DFT results

| formula | symmetry | case | theory | result |
|---|---|---|---|---|
| (0001) intermetallic Mn3Sn surface | P63/mmc | film 8.5 angstroms in thickness | DFT-r2SCAN | average DOS within approximately ±0.2 eV of the Fermi level 0.874 states/eV per atom; spin polarization near EF -43.07 %; maximum atom-resolved spin moment 3.613 μB |
| BaPb3 | R-3m | - | PET-MAD-S 1.6 (machine-learned potential) | volume 34.3 A^3/atom |
| TiMoC (titanium molybdenum carbide) | I-4m2 | - | SevenNet-0 (machine-learned potential) | polycrystalline shear modulus in the Voigt-Reuss-Hill approximation 97.26 GPa; Young's modulus (Voigt–Reuss–Hill average) 250.8 GPa; elastic modulus C11 455.2 GPa; elastic modulus C12 102.2 GPa; elastic modulus C13 108.0 GPa; elastic modulus C33 280.2 GPa |
| GeSi2 | C2/m | - | vdW-DF-cx | computed lowest direct band-gap energy E_dir 0.561 eV |